Computed values

| Formula | System | Functional | Remark | Result |
|---|---|---|---|---|
| Mo(C6H6)2 adsorbed on NH-precovered Mo(110) with 4.6 NH per nm² | cell cross-section 1.75 nm^2 | rev-vdW-DF2 | - | q_ads (Bader) -0.80 e; adsorbate-induced work function change -0.20 eV; largest harmonic frequency of the adsorbed species 3091 cm-1 |
| AlMe2Cl adsorbed on β-Si3N4(0001) with 6.0 Cl and 6.0 NH per nm² | molecularly adsorbed at 0.67 per nm² | r²SCAN+rVV10 | at best metastable, as a reacted form is lower in r2SCAN+rVV10 | adsorbate net charge from Bader analysis 0.01 e; adsorption-induced change in vacuum level, ΔE_vac 0.20 eV |
| atomic H adsorbed on Ir(111) precovered with 1.9 (EtCp) per nm² | 1.61 nm² cell | rev-vdW-DF2 | - | q_ads (Bader) -0.10 e; adsorbate-induced work function change 0.05 eV; largest harmonic frequency of the adsorbed species 2099 cm-1 |
| adsorbed CuCl on the aluminum-terminated (001) surface of θ-phase CuAl2 already carrying 3.4 CH3CH(CH2)CH3 per square nanometer | cell cross-section 1.46 nm^2 | rev-vdW-DF2 | the surface itself rearranges | q_ads (Bader) -1.10 e; adsorbate-induced work function change 0.11 eV; largest harmonic frequency of the adsorbed species 281 cm-1 |
| SiHCl3 adsorbate on 4H-SiC(0001) with a complete Si–OH termination layer | molecularly adsorbed at 1.02 per nm² | r²SCAN+rVV10 | an idealized termination | adsorbate net charge from Bader analysis 0.02 e; adsorption-induced change in vacuum level, ΔE_vac -0.30 eV |
| Si-terminated NiSi2(111) slab carrying adsorbed Ni(CH3NC(CH2)NCH3) | - | rev-vdW-DF2 | some starts fell apart, so it may be short-lived | q_ads (Bader) -1.33 e; ΔWF on adsorption, 1.15 nm² per adsorbate -0.65 eV; largest harmonic frequency of the adsorbed species 3047 cm-1 |
| CNC(CH2)NC adsorbed on Rh(111) precovered with 9.9 O per nm² | 1.01 nm² cell | rev-vdW-DF2 | the layer rearranges into a higher form than its reference, and a lower one may exist; the search may have missed a lower arrangement of the layer | q_ads (Bader) -0.19 e; adsorbate-induced work function change -0.96 eV; largest harmonic frequency of the adsorbed species 3207 cm-1 |
| NH2NH adsorbed on Ru(0001) precovered with 1.3 PhEt per nm² | 1.59 nm² cell, PhEt: ethylbenzene | rev-vdW-DF2 | - | q_ads (Bader) -0.31 e; adsorbate-induced work function change -0.41 eV; largest harmonic frequency of the adsorbed species 3344 cm-1 |
| InMe3 adsorbed on hydroxylated monoclinic ZrO2(-111), with 4.5 bridging OH per nm² | molecularly adsorbed at 0.75 per nm² | r²SCAN+rVV10 | a bond of the surface opens | adsorbate net charge from Bader analysis -0.01 e; adsorption-induced change in vacuum level, ΔE_vac 0.29 eV |
| Zr(MeCp) adsorbed on Si-terminated ZrSi2(021) (axes c < a < b) | - | rev-vdW-DF2 | - | q_ads (Bader) 0.92 e; ΔWF on adsorption, 0.92 nm² per adsorbate -0.66 eV; largest harmonic frequency of the adsorbed species 3145 cm-1 |
| CH2N on Si-terminated C54-TiSi2(111) | - | rev-vdW-DF2 | - | q_ads (Bader) -1.55 e; ΔWF on adsorption, 1.36 nm² per adsorbate -0.24 eV; largest harmonic frequency of the adsorbed species 3089 cm-1 |
| CH2CH/RhAl(110) with mixed Al/Rh termination | - | rev-vdW-DF2 | - | q_ads (Bader) -0.55 e; ΔWF on adsorption, 1.01 nm² per adsorbate -0.29 eV; largest harmonic frequency of the adsorbed species 3050 cm-1 |